First-principles data

1. Pd₇Zn (space group I4/mmm): HSE06 formation energy -0.2 eV/atom
2. MgAl₂SiO₆ (space group R-3): MACE-MPA-0 (machine-learned potential) formation energy -2.9 eV/atom
3. Sn2Au4SbBi (space group I4/mmm): PBEsol formation energy -0.1 eV/atom
4. CdMnSe₂ (space group Pmm2): LDA (remark: not the ground state; doubtful: it includes the strain energy of another functional's geometry) formation energy -0.2 eV/atom